Calculated properties

crystal & symmetry & case & theory & remark & result \\
\hline
isolated Zr atom on defective free-standing ML GaSe (one V_Se, upper face) & - & where it lands from above, in a periodic sheet of 63 atoms & HSE06+rVV10 on r²SCAN+rVV10 geometries & - & highest occupied eigenvalue aligned to the electrostatic vacuum potential on the atom's side -5.37 eV; energy of the lowest unoccupied state referenced to the atom-side vacuum level -3.69 eV \\
polar orthorhombic hafnium(IV) oxide & Pca2_1, no. 29 & pair made of La replacing Hf and Ta replacing Hf, charge -1, spin 1/2, about C1 symmetry, nucleus: Ta with 7 O at 1.94 to 2.26 Å, part of the defect and with the most spin & HSE06 & transition-metal guests' couplings missed their lab check; the electron may be partly the host's own; the orbital term is left out, and may be large; the isotropic part lacks core polarization; in a test radical the isotropic part was over 25% off the all-electron value & ¹⁸¹Ta anisotropic hyperfine parameter b (A∥ = a + 2b) 75.0 MHz \\
dicobalt hexacarbonyl tert-butylacetylene adsorbed on bare β-Ga2O3(010) & - & coverage 0.73 per nm², intact & r²SCAN+rVV10 & the surface is metastable, as it has a lower form & minimum Co-Ga distance between adsorbate Co and surface Ga 2.46 Å; minimum C-Ga distance between adsorbate C and surface Ga 2.30 Å; minimum O-Ga distance between adsorbate O and surface Ga 1.98 Å; minimum C-O distance between adsorbate C and surface O 1.34 Å; largest adsorption-induced change in Co-C bond length 0.176 Å; largest adsorption-induced change in C-O bond length 0.108 Å \\
gaseous InCl2(OMe) & - & name: dichloro(methoxo)indium & G0W0@ωB97X-D3(BJ)//ωB97X-D3(BJ) & not checked against measurements & ionization energy of occupied level 8, counted from the highest, degenerate levels grouped 15.2 eV; ionization energy of occupied level 9, counted from the highest, degenerate levels grouped 15.6 eV; ionization energy of occupied level 10, counted from the highest, degenerate levels grouped 16.3 eV; ionization energy of occupied level 11, counted from the highest, degenerate levels grouped 22.1 eV; ionization energy of occupied level 12, counted from the highest, degenerate levels grouped 24.5 eV; ionization energy of occupied level 13, counted from the highest, degenerate levels grouped 26.1 eV \\
amorphous In-Ga-Zn oxide (In:Ga:Zn = 5:1:3) & - & O atom (bonded to 1 In and 2 Ga; 3.12 Å from the defect) at an O vacancy with one H 2.4 Å away (charge -1; as H on metal; the missing O was bonded to 2 In, 1 Ga and 1 Zn; the metals nearest to the vacant site are In at 1.5 Å, In at 1.8 Å, Zn at 2.6 Å, Ga at 2.9 Å and Zn at 3.7 Å) & r2SCAN & such values missed their lab check; a learned potential made the glass; it may ionize in a larger cell; metals trap two of the electrons, and in HSE06 such forms are almost never as stable as charge +1 & ¹⁷O quadrupolar coupling constant C_Q 5.20 MHz; η_Q 0.26 \\
amorphous phase of In-Ga-Zn-O with 2:3:1 cation stoichiometry & - & H atom (neighbours Ga at 1.71 Å (which has 4 O), In at 2.01 Å (5 O); nearest O at 2.48 and 2.51 Å) at an O vacancy holding one H (charge -1; as H on metal; the missing O was bonded to 1 In and 2 Ga; nearest metals In at 1.8 Å, Ga at 1.8 Å, Ga at 2.4 Å, Zn at 2.8 Å and In at 2.9 Å) & HSE06 on r²SCAN geometries & such values missed their lab check, which had only other elements; a learned potential made the glass; metals trap two of the electrons, and in HSE06 such forms are almost never as stable as charge +1 & C_Q(²H) 0.042 MHz; η_Q 0.80 \\
Al3O3N with an amorphous structure & - & reaction Al-O + HCl → Al-Cl + H-O of one molecule with one Al-O bond, at one 1.95 Å bond picked for a low transition state, with the attacked Al bonded to 4 O and 1 N, and the leaving O to 3 Al at angles of 109° and 138° to the bond & rev-vdW-DF2 on r²SCAN+rVV10 geometries & the same calculation in r2SCAN+rVV10 missed its lab check on reaction energies; a learned potential made the glass; other bonds change too; the search is unsure in glasses with a metal; the molecule falls apart with no barrier & E(product) − E(empty glass) − E(free molecule) 0.96 eV \\
molybdenum monocarbide & P-6m2, no. 187 & Sn replacing Mo, rich limits set by the pure elements or spontaneous vacancies, ignoring other compounds & PBEsol on r²SCAN geometries & not checked against measurements & defect formation energy of dissolved Sn, Mo-rich chemical potentials, bulk Sn reference 5.32 eV; defect formation energy of dissolved Sn, C-rich chemical potentials, bulk Sn reference 4.87 eV \\
the aqueous cleavage of the B-O bond of B(OH)F-OSi(OH)3 (a cluster model of borosilicate glass) by F⁻ with NH4⁺ & - & 3 further explicit waters, etchant at 1 mol/L, its parts already together, associative path & ωB97M-V/SMD//B3LYP-D4 & this method missed its lab check & reactant-complex free energy at 25 °C, referenced to the free reactants 11.6 kJ mol⁻¹; relative Gibbs energy of intermediate 1 (adduct, 25 °C, separated reactants = 0) -30.4 kJ mol⁻¹; relative Gibbs energy of the adduct INT2 (25 °C, separated reactants as zero) 30.6 kJ mol⁻¹; product-complex free energy at 25 °C, referenced to the free reactants -20.9 kJ mol⁻¹ \\
amorphous Ga-Zn oxide (Ga:Zn = 1:2) & - & O atom (neighbours Ga at 1.87 Å (which has 4 O), Zn at 1.89 Å (3 O), Zn at 1.92 Å (3 O); 2.69 Å from the defect) at an O vacancy holding one H (charge +1; as H on metal; the missing O was bonded to 1 Ga and 2 Zn; nearest metals Ga at 1.8 Å, Zn at 1.9 Å, Zn at 2.4 Å, Zn at 3.3 Å and Zn at 3.4 Å) & HSE06 ΔSCF on r²SCAN geometries & not checked against measurements; a learned potential made the glass; without the cell's charged background, about 0.2 eV higher per unit of positive charge & E_B(O 1s) − ⟨E_B(O 1s, defect-free film)⟩ 0.14 eV \\
the gas-phase ligand exchange SiF4 + SiCl(CH3)3 → SiClF3 + SiF(CH3)3 & - & - & CCSD(T)//ωB97X-D3(BJ) & not checked against measurements & enthalpy change of the reaction at 298 K 18.5 kJ mol⁻¹ \\
initial complex formed between RhH(PF3)3 and HI in the gas phase before the oxidative-addition step that yields RhH2I(PF3)3 & - & singlet & PW6B95-D3(BJ)//ωB97X-D3(BJ) & not checked against measurements & enthalpy relative to the separated reactants at 298 K -38.8 kJ mol⁻¹ \\
α-beryllium monoxide & - & interstitial Au & DD-RSH-CAM & the guest may have taken a host atom's site & shortest Au–Be separation, defect charge -1 2.05 Å \\
amorphous phase of In-Ga-Zn-O with 3:1:1 cation stoichiometry & - & In atom (bonded to 5 O at 2.04 to 2.19 Å), defect-free, quenched sample 7 & r²SCAN with semicore states & such values missed their lab check, which had only other elements; a learned potential made the glass & ¹¹⁵In C_Q 335 MHz \\
gallium monoarsenide & F-43m, no. 216 & As substituting for Ga at the As core of a pure-edge Lomer dislocation, Burgers vector 1/2⟨110⟩, line along ⟨110⟩, glide plane (001), core structure: 5/7 ring, one defect per 16.0 Å of line & dielectric-dependent r²SCAN hybrid on r²SCAN geometries & the same calculation in r2SCAN missed its lab check in Si; the crystal between the cell's cores is strongly sheared & binding energy to the dislocation, positive if they attract, Fermi level 47% of the way up the gap, charge 0 at the core and +1 in the bulk 0.91 eV \\
intermetallic OsAl & Pm-3m, no. 221 & vacancy-mediated Sb diffusion, on Os's site, paired with a vacancy of Os & r2SCAN & not checked against measurements; an upper bound; activation energies built on it missed their lab check & activation energy for migration in three dimensions 3.18 eV; highest saddle-point energy for solute jumps, relative to the most stable solute–vacancy pair 1.54 eV \\